alpha-germanium, Mn interstitial defect, at the measured lattice, charge +1, spin 2, about C3v symmetry, nucleus: Ge with 4 Ge at 2.45 to 2.51 Å and 1 Mn at 2.86 Å, 2.86 Å from the atom with the most spin, mean of 3 alike
functional: PBEsol on HSE06 geometries
remark: the isotropic part lacks core polarization
isotropic hyperfine coupling A_iso of the ⁷³Ge nucleus: -2.88 MHz
anisotropic ⁷³Ge hyperfine coupling constant b (A∥ = a + 2b): -0.70 MHz